DFT results

r²SCAN gives rhombohedral InGa12Al6 [R-3m] a resistivity times mean free path along worst axis of 14.2 ×10⁻¹⁶ Ω m².
r²SCAN gives hexagonal Sc3Pt2CuIn3 [P-62m] a resistivity times mean free path along worst axis of 33.9 ×10⁻¹⁶ Ω m².
r²SCAN predicts that Ir4Pt [I4/m] has a resistivity times mean free path along worst axis of 5.16 ×10⁻¹⁶ Ω m².
r²SCAN gives orthorhombic IrPdSi2 [Pmc21] a resistivity times mean free path along worst axis of 52.7 ×10⁻¹⁶ Ω m².
r²SCAN+rVV10 predicts that rhombohedral Sn4Bi [R-3m] has a resistivity times mean free path along worst axis of 9.27 ×10⁻¹⁶ Ω m².
r²SCAN predicts that orthorhombic V6Mo5Fe [Immm] has a resistivity times mean free path along worst axis of 9.70 ×10⁻¹⁶ Ω m² and a spin polarisation of current of -24 %.
r²SCAN gives LaPt2GaAl [P4/nmm] a resistivity times mean free path along worst axis of 41.9 ×10⁻¹⁶ Ω m².
r²SCAN predicts that tetragonal CePd2Ga2 [P4/nmm] has a resistivity times mean free path along worst axis of 35.7 ×10⁻¹⁶ Ω m².
r²SCAN predicts that Zr8N7 [C2/m] has a resistivity times mean free path along worst axis of 21.1 ×10⁻¹⁶ Ω m².
r²SCAN gives SrPt2CuSi2 [P-3m1] a resistivity times mean free path along worst axis of 183 ×10⁻¹⁶ Ω m².
r²SCAN gives tetragonal Zr2Fe2Ga [P4/mbm] a resistivity times mean free path along worst axis of 16.3 ×10⁻¹⁶ Ω m² and a spin polarisation of current of 24 %.
r²SCAN predicts that triclinic CuAu8Al2 [P-1] has a resistivity times mean free path along worst axis of 16.0 ×10⁻¹⁶ Ω m².
r²SCAN gives tetragonal Sc2IrGa [P4/mmm] a resistivity times mean free path along worst axis of 14.1 ×10⁻¹⁶ Ω m².
r²SCAN gives orthorhombic Ba2Pt5Ag5 [Pmmm] a resistivity times mean free path along worst axis of 22.7 ×10⁻¹⁶ Ω m².
r²SCAN+rVV10 gives Zr2SiAsSe2 [P-4m2] a resistivity times mean free path along worst axis of 65.0 ×10⁻¹⁶ Ω m².
r²SCAN predicts that orthorhombic YSc2Pt2In3 [Amm2] has a resistivity times mean free path along worst axis of 26.3 ×10⁻¹⁶ Ω m².
r²SCAN predicts that orthorhombic CaPdZn2Si [Imm2] has a resistivity times mean free path along worst axis of 12.4 ×10⁻¹⁶ Ω m².
r²SCAN predicts that tetragonal Sr2Cu3AuGe4 [P-4m2] has a resistivity times mean free path along worst axis of 18.5 ×10⁻¹⁶ Ω m².
r²SCAN predicts that orthorhombic Cu3Sn [Cmcm] has a resistivity times mean free path along worst axis of 14.4 ×10⁻¹⁶ Ω m².
r²SCAN gives tetragonal TiTa3Mo2 [P4/mmm] a resistivity times mean free path along worst axis of 16.7 ×10⁻¹⁶ Ω m².
r²SCAN gives monoclinic FeSi [C2/m] a resistivity times mean free path along worst axis of 103 ×10⁻¹⁶ Ω m².
r²SCAN+rVV10 predicts that rhombohedral PtSe [R-3m] has a resistivity times mean free path along worst axis of 16.1 ×10⁻¹⁶ Ω m².
r²SCAN predicts that tetragonal MgAu2Zn [P4/mmm] has a resistivity times mean free path along worst axis of 9.44 ×10⁻¹⁶ Ω m².
r²SCAN gives Ag8Zn2Al [C2/m] a resistivity times mean free path along worst axis of 11.9 ×10⁻¹⁶ Ω m².
r²SCAN predicts that orthorhombic Hf6MoIr5 [Cmmm] has a resistivity times mean free path along worst axis of 13.2 ×10⁻¹⁶ Ω m².
r²SCAN+rVV10 predicts that tetragonal SrLa2SnN [P4/mmm] has a resistivity times mean free path along worst axis of 27.7 ×10⁻¹⁶ Ω m².
r²SCAN gives tetragonal Sr2Ag4ZnSn3 [P-4m2] a resistivity times mean free path along worst axis of 23.6 ×10⁻¹⁶ Ω m².
r²SCAN gives orthorhombic NbSnBi [Fddd] a resistivity times mean free path along worst axis of 33.3 ×10⁻¹⁶ Ω m².
r²SCAN predicts that Ba2NiPdIn4 [Amm2] has a resistivity times mean free path along worst axis of 23.8 ×10⁻¹⁶ Ω m².
r²SCAN gives tetragonal TaPd3Zn2 [P4/mmm] a resistivity times mean free path along worst axis of 13.3 ×10⁻¹⁶ Ω m².
r²SCAN gives Y2Sc3Pd4Si6 [Immm] a resistivity times mean free path along worst axis of 65.0 ×10⁻¹⁶ Ω m².
r²SCAN predicts that CaHfAsP [R3m] has a resistivity times mean free path along worst axis of 90.9 ×10⁻¹⁶ Ω m².